1. monoclinic zirconia, arsenic atom occupying an oxygen lattice site (AsO), on the O site with 3 Zr neighbours at a mean 2.09 Å, net spin 1 μB at charge +2 and 0 μB at charge +1: DD-r2SCAN (remark: it has rearranged away from the named sites; one charge is never the lowest (negative U); such values missed their lab check) emission linewidth at 0 K for electron capture by the +2 charge state 0.41 eV
2. β-PbF2(111) surface, top Pb atom (originally bonded to 7 F) carrying 2 H (the surface has 2 F fewer), 1.35 nm² cell: r2SCAN+rVV10 (remark: a state may be metastable) Bader charge of the Pb atom 1.16 e, total Bader charge of the ligands -0.93 e, distance the Pb atom is displaced outwards 0.14 angstrom, bond length from the Pb atom to its nearest bonded surface atom 2.36 angstrom, number of bonds still linking the Pb atom to the surface 2
3. monoclinic HfO2 (P21/c), Rh on Hf's site, charge -2, spin 1/2, about C1 symmetry, nucleus: Rh with 5 O at 2.02 to 2.20 Å, part of the defect and with the most spin: r2SCAN on HSE06 geometries ∫(ρ↑ − ρ↓) dV over the atom's Voronoi cell 0.810 electrons
4. Si,Ce-codoped polar orthorhombic HfO2 (Pca2₁) with 3.12% Si and 3.12% Ce on the cation sites, stress-free, one quasi-random Hf30SiCeO64 cell, single domain, axis 1 the long one and 3 along the polarization as counted from fluorite: r2SCAN+rVV10 (remark: not checked against measurements) elastic tensor component C11 354 GPa, elastic tensor component C22 401 GPa, elastic tensor component C33 398 GPa, elastic tensor component C23 137 GPa, elastic tensor component C13 109 GPa, elastic tensor component C12 138 GPa
5. bare GaSb(110) slab, etch step CH3Cl(g) → CH3 (on 1 Sb) + Cl (on 1 Ga) (CH3Cl breaking its C-Cl bond), 1.58 nm² cell: r2SCAN+rVV10 (remark: charges from the smooth valence density) sum of the Bader charges of the atoms from the gas phase at the TS -0.23 e, summed Bader partial charge of the atoms supplied by the gas (after reaction, before product desorption) -0.86 e
6. hydrogen loss from adsorbed HCOOH (HCOOH* → HCOO* + H*) on the Ru(0001) slab carrying 1.9 preadsorbed C5H4Me groups per nm², 1.59 nm² cell: harmonic transition-state theory on RPBE//rev-vdW-DF2 (remark: any barrier to entering the layer is left out) log10 γ (reaction probability per gas-phase collision with the surface, no blocking by the layer, 300 °C) -3.9
7. chlorine adatom on molybdenum (100): transition-state theory on r2SCAN+rVV10 with PBEsol's prefactor (remark: this method missed its lab check on barriers; the slab's magnetism may be an artefact; only a scale, as the barrier is under 3 kT) per-path rate constant for hopping in the direction with the second-lowest barrier at 400 °C 2.1e+11 s⁻¹
8. bixbyite In2O3 (Ia-3), Be on In's site, charge +1, spin 1, on the In site with 6 O at a mean 2.19 Å, about C1 symmetry, nucleus: In with 6 O at 2.14 to 2.32 Å, 2.24 Å from the atom with the most spin: PBEsol on HSE06 geometries (remark: a lower, rearranged state exists) ∫(ρ↑ − ρ↓) dV over the atom's Voronoi cell -0.005 electrons
9. gas-phase dissociative ionization e⁻ + Cu(acac)(C2Me2) → Cu(C2Me2)⁺ + acac + 2 e⁻, C2Me2: 2-butyne, acac: acetylacetonato: PBE0-D3(BJ)//ωB97X-D3(BJ) (remark: not checked against measurements) thermochemical reaction threshold ΔE(0 K) 10.19 eV
10. fluorinated monoclinic ZrO2(-111), with 18.0 F per nm², reaction ZrCl2* + 2 F* → Zr vacancy + ZrF2Cl2(g) at a top Zr atom (originally bonded to 6 F; already out on the surface, 6.4 Å from its lattice site), in a rebuilt form of the surface, 1.33 nm² cell: rev-vdW-DF2//r2SCAN+rVV10 (remark: not checked against measurements; the surface has many rebuilt forms, and lower ones may exist; the surface is metastable, as it has a lower form) desorption energy (E_des) of the etch product 1.94 eV
11. SiH3N(CH3)2 adsorbed on Si-terminated C54-TiSi2(111) precovered with 3.9 (Cp) per nm², 1.82 nm² cell: rev-vdW-DF2 (remark: this method missed its lab check on clean surfaces; it may split as it lands; an adsorbed state may be short-lived; the layer has a lower arrangement that the search missed; the clean surface's cell may differ in width; it binds differently on the clean surface) shift in adsorption energy vs. the clean surface (positive if weaker) 0.62 eV
12. rock salt-type AlN:Li,Si (8.33% Li, 16.7% Si, relative to all cations), stress-free, one quasi-random Al36Si8Li4N48 cell: r2SCAN+rVV10 volume per cation 16.17 Å³
13. the reaction CH3CHC* → CH2CHC* + H* on Mo/Si-terminated tetragonal MoSi2(110): harmonic transition-state theory on RPBE//rev-vdW-DF2 log10 of the forward rate coefficient in s⁻¹ at 200 °C 2.9, log10 of the forward rate coefficient in s⁻¹ at 300 °C 4.5, log10 of the forward rate coefficient in s⁻¹ at 400 °C 5.7, 300 °C reverse rate constant per site at unit coverages, log10(k/s⁻¹) 6.6
14. amorphous In-Ga-Zn-O (In:Ga:Zn = 3:2:1), O atom (bonded to 3 In and 1 Ga at 1.93 to 2.27 Å), defect-free, quenched sample 4: HSE06 on r2SCAN geometries (remark: such values missed their lab check; a learned potential made the glass) nuclear quadrupole coupling constant C_Q of ¹⁷O 1.39 MHz
15. tungsten (W) (Pm-3n, No. 223), A15 structure, in tension along [111], other stresses relaxed: r2SCAN meta-GGA transverse strain perpendicular to the loading direction and to [1-10] at 1% tensile strain -0.3 %, transverse strain perpendicular to the loading direction and to [1-10] at 2.5% tensile strain -0.8 %, transverse strain perpendicular to the loading direction and to [1-10] at 5% tensile strain -1.6 %, transverse strain perpendicular to the loading direction and to [1-10] at 7.5% tensile strain -2.4 %, transverse strain perpendicular to the loading direction and to [1-10] at 10% tensile strain -3.1 %, transverse strain perpendicular to the loading direction and to [1-10] at 12.5% tensile strain -3.8 %
16. F on N's site with added H near the interface of Si3N4 on the polar faces of GaN, 1.2 Å into the GaN from interface 1, the Ga face, (0001), of GaN against Si3N4: r2SCAN meta-GGA (remark: one site in one model; one charge is only metastable; includes a wider rearrangement of the stack; its rebonding leaves an atom further out short of a bond; the same calculation in HSE06 missed its lab check) (+1/0) charge transition level above the VBM of GaN 3.73 eV, (+1/-1) charge transition level above the VBM of GaN 3.19 eV, (0/-1) charge transition level above the VBM of GaN 2.64 eV
17. grain boundary diffusion of Cl along the Σ7 (321)[-111] symmetric tilt boundary in fcc Rh: r2SCAN meta-GGA (remark: this method missed its lab check) ΔE_seg (reference: most stable solute site in bulk Rh, negative = segregation favored) -1.60 eV
18. amorphous-phase Ga2O3, 18 O atoms (those within 4 Å of the defect) at an O vacancy holding two H (charge 0; as two H on metals; the missing O was bonded to 3 Ga; nearest metals Ga at 1.8 Å, Ga at 1.9 Å, Ga at 2.0 Å, Ga at 2.8 Å and Ga at 3.2 Å): r2SCAN meta-GGA (remark: not checked against measurements; a learned potential made the glass) mean initial-state O 1s core-level shift (CLS) in binding energy vs. the same atoms without the defect 0.03 eV
19. monoclinic (P21/c) ZrO2 with Ba on 3.12% of the cation sites and Nb on 6.25% of the cation sites, stress-free, one quasi-random Zr29Nb2BaO64 cell: HSE06 on r2SCAN+rVV10 geometries (remark: not checked against measurements) ΔE relative to the polar Pca2_1 phase -50.9 meV per formula unit
20. zinc-blende Si0.5Ge0.5 (F-43m, No. 216), manganese atom occupying a silicon lattice site (MnSi), an ordered alloy, charge 0, spin 3/2, about C3v symmetry, nucleus: Si with 4 Ge at 2.40 to 2.41 Å, 3.92 Å from the atom with the most spin, mean of 6 alike: r2SCAN on HSE06 geometries (remark: may be spin-contaminated; sensitive to the k-mesh; the isotropic part lacks core polarization) isotropic ²⁹Si hyperfine parameter A_iso -3.55 MHz, A_dip(²⁹Si) (A∥ = A_iso + 2A_dip) 0.49 MHz
21. the aqueous cleavage of the Si-N bond of SiF3-NHSiF3 (a cluster model of silicon nitride) by F⁻, 3 further explicit waters, etchant at 1 mol/L, associative path: PBE0-D3(BJ)/SMD//B3LYP-D4 (remark: this method missed its lab check; ωB97M-V's Si-N barriers are far below those from measured etch rates) free energy of activation ΔG_act (25 °C, max. rise from reactants or any prior minimum) 52.7 kJ/mol, log10 of the reaction rate per bond in 1/s from the Eyring equation at 25 °C with 1 M etchant 3.6
22. amorphous indium gallium oxide with an atomic In:Ga ratio of 1:2, O atom (bonded to 1 In and 3 Ga; to 3 Ga without the defect; 3.13 Å from the defect) at an O vacancy with one H 4.3 Å away (charge +1; as H on metal; the missing O was bonded to 1 In and 2 Ga; the metals nearest to the vacant site are Ga at 1.9 Å, In at 2.0 Å, Ga at 2.3 Å, In at 2.9 Å and Ga at 3.5 Å): r2SCAN meta-GGA (remark: not checked against measurements; a learned potential made the glass; without the cell's charged background, about 0.2 eV higher per unit of positive charge; with the core hole its sign may differ) initial-state contribution to the O 1s binding energy shift from the average over O atoms in the defect-free film 0.11 eV, O 1s binding energy shift without final-state effects, relative to the same atom in the absence of the defect 0.00 eV
23. Br-doped wurtzite CdSe (P6₃mc) with 6.25% of the Se sites replaced by Br (1.1×10²¹ cm⁻³), periodic array of neutral dopants, at the undoped r2SCAN+rVV10 lattice, no spin-orbit coupling: HSE06 on r2SCAN geometries (remark: not checked against measurements) Fermi level position above the CBM (pristine host, same electron density, compensating jellium) 1.591 eV
24. P21/c monoclinic ZrO2 in which N occupies 1.56% and H occupies 1.56% of the anion sites, stress-free, Zr32O62NH cell: r2SCAN+rVV10 mean Z* of Zr 5.28 e, mean Z* of O -2.66 e, mean Z* of H -0.91 e, mean Z* of N -3.31 e